Calculated properties

Formula & Symmetry & Case & Theory & Remark & Result & observed \\
\hline
GaAlN2 & R-3m & - & HSE06@PBE & - & calculated electronic band gap 3.6 eV & - \\
Au4PbGeP4 & Amm2 & - & PBE & - & lattice constant a 11.28 Å; b-axis lattice constant 3.253 Å; c-axis length 11.52 Å; density 9.362 g/cm³; average distance from each atom to its closest neighbor 2.385 Å & - \\
InCrO3 & Pna21 & - & PBE & - & longest In–neighbour distance in the first coordination sphere 2.458 Å & - \\
MnNBr & Cmmm & at 6 GPa & PBE & - & lattice constant a 6.204 Å; b-axis lattice constant 9.442 Å; c-axis length 3.023 Å; density 5.583 g/cm³; average distance from each atom to its closest neighbor 2.079 Å; mean first-shell distance at the Mn site 1.923 Å & - \\
Cu2InGaO4 & P-6m2 & - & PBE & - & average electron effective mass 0.47 m0 & - \\
TaVSe5 & I4mm & at 2 GPa & PBE & - & average DOS within approximately ±0.2 eV of the Fermi level 0.642 states/eV per atom; degree of spin polarisation around E_F 8.50 % & - \\
rutile MnF2 & P42/mnm & - & PBE & - & largest atomic spin magnetic moment 4.377 μ_B; G_Hill 27.69 GPa; E_VRH 74.98 GPa; ν (Hill average) 0.354; speed of sound (longitudinal, polycrystalline) 5.669 km s⁻¹ & ordered moment 5 μB (rutile, for Mn), shear modulus 30.84 GPa (rutile, 298 K, Hill average from single-crystal elastic constants, resonance), Poisson's ratio 0.343 (rutile, 298 K, Hill average from single-crystal elastic constants, resonance), longitudinal speed of sound 5.71 km/s (rutile, polycrystal) \\
TaMo & Cmmm & +1.5% biaxial strain in the (100) plane & PET-OMat-S (machine-learned potential) & - & V/N 17 A^3/atom & - \\
ZnPbSSe & R3m & - & PBE & - & density 5.815 g/cm³; average distance from each atom to its closest neighbor 2.568 Å; lattice constant a 3.950 Å; c-axis length 24.32 Å; average distance from the Zn site to its 6 nearest neighbors 2.990 Å & - \\
YSc5N6 & P2/m & - & LDA & doubtful: it includes the strain energy of another functional's geometry & formation energy -2.2 eV per atom & - \\
Ga5PAs4 & R3m & - & PET-OMat-S (machine-learned potential) & - & V/N 23 A^3/atom & - \\
Cu3ZnF8 & Cmmm & - & PBEsol & - & formation energy -1.7 eV per atom & - \\
MgCd5Se6 & P3m1 & - & HSE06@PBE & - & calculated electronic band gap 1.6 eV & - \\
YBiIn2O6 & P-3m1 & +3% biaxial strain in the (0001) plane & SevenNet-l3i5 (machine-learned potential) & - & energy relative to the unstrained structure 15.24 meV atom⁻¹; ⟨σ_∥⟩ (tension positive) 5.064 GPa & - \\
beta-Si3N4 & P63/m & +0.5% biaxial strain in the (0001) plane & HSE06@PBE & - & calculated lowest direct bandgap 6.070 eV & unstrained Si3N4 (γ, spinel, Fd-3m): band gap 5.05 eV (direct) \\
InGaP2 & P3m1 & +1% uniaxial strain along [11-20] & PBE+D3(BJ) & - & energy relative to the unstrained structure 0.709 meV atom⁻¹; uniaxial tensile stress (negative in compression) 0.962 GPa & - \\
CdPbSeTe & P3m1 & - & PET-MAD-S 1.6 (machine-learned potential) & - & V/N 38 A^3/atom & - \\
WSeTe & P63mc & - & PET-OMat-S+D3(BJ) (machine-learned potential) & - & V/N 22 A^3/atom & - \\
Ga3As2Sb & Imm2 & on the lattice of In3As2Sb & PET-OMAD-S (machine-learned potential) & - & G_Hill 25.79 GPa; E_VRH 52.27 GPa; ν (Hill average) 0.013; speed of sound (longitudinal, polycrystalline) 3.447 km s⁻¹; isotropic aggregate V_S 2.421 km s⁻¹; Debye characteristic temperature from elastic data 251.1 K & - \\
TaTiC2 & P4/mmm & - & PBEsol & - & lowest zone-center optical phonon frequency (negative if imaginary) 239.5 cm^-1 & - \\
W2CoNi & P4/mmm & - & PBE & not the ground state; without LO-TO splitting & highest phonon wavenumber at q = 0 (without LO–TO splitting) 217 cm^-1 & - \\
PbZnSnSe4 & I-4 & +2% uniaxial strain along [001], other dimensions held & LDA & - & calculated electronic band gap 0.6 eV & - \\
ScInN2 & R-3m & - & PBEsol & - & lattice constant a 3.252 Å; c-axis length 15.57 Å; density 6.561 g/cm³; average distance from each atom to its closest neighbor 2.264 Å; distance from scandium to the closest atom in its first coordination shell 2.245 Å; longest Sc–neighbour distance in the first coordination sphere 2.245 Å & - \\
Li3Cu5O4 & C2 & - & MACE-MPA-0 (machine-learned potential) & - & B_0 81 GPa & - \\